Simulation summary

Measurements on Fe0.60Ni0.40 (alloy, Fm-3m) find a shear modulus of 72 GPa (paramagnetic-state modulus). EAM (force field) predicts that Fe₃Ni₂ (space group C2/m) has a Hill-averaged shear modulus G_H of 50.36 GPa, a Young's modulus (Voigt–Reuss–Hill average) of 135.5 GPa, a VRH Poisson's ratio of 0.346, a longitudinal sound velocity v_l (polycrystalline) of 5.118 km s⁻¹, an aggregate shear-wave velocity V_S of 2.485 km s⁻¹ and a Debye temperature from elastic constants of 367.2 K.

PET-OMat-S (machine-learned potential) predicts that GaN₄Sc₂Y (space group R3m) has a Hill-averaged shear modulus G_H of 73.48 GPa, a Young's modulus (Voigt–Reuss–Hill average) of 193.9 GPa, a single-crystal elastic constant C11 of 331.3 GPa, a single-crystal elastic constant C12 of 124.2 GPa, a single-crystal elastic constant C13 of 84.43 GPa and a single-crystal elastic constant C33 of 361.4 GPa.

PET-MAD-S 1.6 (machine-learned potential) gives GaRu₃Sc₂ (space group Cmmm) a Hill-averaged shear modulus G_H of 64.62 GPa, a Young's modulus (Voigt–Reuss–Hill average) of 170.9 GPa, a VRH Poisson's ratio of 0.323, a longitudinal sound velocity v_l (polycrystalline) of 5.432 km s⁻¹, an aggregate shear-wave velocity V_S of 2.779 km s⁻¹ and a Debye temperature from elastic constants of 373.3 K.

PET-OMAD-S (machine-learned potential) gives Ti3InN (space group Pmmm) a Hill-averaged shear modulus G_H of 62.45 GPa, a Young's modulus (Voigt–Reuss–Hill average) of 160.4 GPa, a VRH Poisson's ratio of 0.284, a longitudinal sound velocity v_l (polycrystalline) of 5.793 km s⁻¹, an aggregate shear-wave velocity V_S of 3.182 km s⁻¹ and a Debye temperature from elastic constants of 431.4 K.

SevenNet-0 (machine-learned potential) gives CaO₈P₂Zr (space group P-3m1) a Hill-averaged shear modulus G_H of 32.17 GPa, a Young's modulus (Voigt–Reuss–Hill average) of 83.15 GPa, a single-crystal elastic constant C11 of 152.7 GPa, a single-crystal elastic constant C12 of 91.92 GPa, a single-crystal elastic constant C13 of 25.51 GPa and a single-crystal elastic constant C33 of 77.24 GPa.

PET-MAD-S 1.6 (machine-learned potential) predicts that Pt₃Ti₅ (space group P-4m2) has a Hill-averaged shear modulus G_H of 73.46 GPa, a Young's modulus (Voigt–Reuss–Hill average) of 192.4 GPa, a single-crystal elastic constant C11 of 283.1 GPa, a single-crystal elastic constant C12 of 105.3 GPa, a single-crystal elastic constant C13 of 110.7 GPa and a single-crystal elastic constant C33 of 298.6 GPa.

r²SCAN gives cadmium silicon phosphide (space group I-42d) a Hill-averaged shear modulus G_H of 43.02 GPa, a Young's modulus (Voigt–Reuss–Hill average) of 110.2 GPa, a single-crystal elastic constant C11 of 128.2 GPa, a single-crystal elastic constant C12 of 59.22 GPa, a single-crystal elastic constant C13 of 67.46 GPa and a single-crystal elastic constant C33 of 110.6 GPa.

MACE-MPA-0 (machine-learned potential) gives SrSn5 (space group P6/mmm) a Hill-averaged shear modulus G_H of 14.78 GPa, a Young's modulus (Voigt–Reuss–Hill average) of 39.09 GPa, a single-crystal elastic constant C11 of 67.33 GPa, a single-crystal elastic constant C12 of 48.49 GPa, a single-crystal elastic constant C13 of 14.33 GPa and a single-crystal elastic constant C33 of 54.21 GPa.

GFN1-xTB (tight binding) predicts that Al5P3As2 (space group Imm2) has a Hill-averaged shear modulus G_H of 34.29 GPa, a Young's modulus (Voigt–Reuss–Hill average) of 88.23 GPa, a VRH Poisson's ratio of 0.286, an empirical Vickers hardness estimate of 5.178 GPa, a longitudinal sound velocity v_l (polycrystalline) of 6.263 km s⁻¹ and an aggregate shear-wave velocity V_S of 3.426 km s⁻¹.

GGA-PBEsol predicts that TiSi2C3 (space group Pmm2) has a Hill-averaged shear modulus G_H of 87.56 GPa, a Young's modulus (Voigt–Reuss–Hill average) of 229.1 GPa, a VRH Poisson's ratio of 0.308, a longitudinal sound velocity v_l (polycrystalline) of 9.546 km s⁻¹ and an aggregate shear-wave velocity V_S of 5.028 km s⁻¹.

PET-OMAD-S (machine-learned potential) predicts that WMoRu3Ag3 (space group Amm2) has a Hill-averaged shear modulus G_H of 85.61 GPa, a Young's modulus (Voigt–Reuss–Hill average) of 224.4 GPa, a VRH Poisson's ratio of 0.311, a longitudinal sound velocity v_l (polycrystalline) of 4.977 km s⁻¹, an aggregate shear-wave velocity V_S of 2.608 km s⁻¹ and a Debye temperature from elastic constants of 352.6 K.

GGA-PBEsol gives AlGa₄InSb₆ (space group P3m1) a Hill-averaged shear modulus G_H of 27.11 GPa, a Young's modulus (Voigt–Reuss–Hill average) of 68.78 GPa, a single-crystal elastic constant C11 of 89.32 GPa, a single-crystal elastic constant C12 of 31.87 GPa, a single-crystal elastic constant C13 of 26.84 GPa and a single-crystal elastic constant C33 of 96.25 GPa.